{"formula": "monoclinic Li2AgNpSe4", "sg": "#10", "xc": "r2SCAN meta-GGA", "total magnetic moment per atom [μB per atom]": 0.00}
{"formula": "potassium electro-sodalite (K4Al3Si3O12)", "xc": "r2SCAN meta-GGA", "total magnetic moment per atom [μB per atom]": 0.00}
{"formula": "ZrCl3", "sg": "P63/mcm", "xc": "revPBE+D3", "total magnetic moment per atom [μB per atom]": 0.00}
{"formula": "Rb2PbPaSe4", "sg": "P2/m", "xc": "r2SCAN+rVV10", "total magnetic moment per atom [μB per atom]": 0.00}
{"formula": "cubic SbTe3O8", "sg": "#206", "xc": "r2SCAN meta-GGA", "total magnetic moment per atom [μB per atom]": 0.00}
{"formula": "Y8PdAu2", "sg": "C2/m", "xc": "r2SCAN meta-GGA", "total magnetic moment per atom [μB per atom]": 0.00}
{"formula": "IrMoSe4", "sg": "P1", "xc": "r2SCAN+rVV10", "total magnetic moment per atom [μB per atom]": 0.00}
{"formula": "tetragonal Sc4RuAg", "sg": "#123", "xc": "r2SCAN meta-GGA", "total magnetic moment per atom [μB per atom]": 0.39}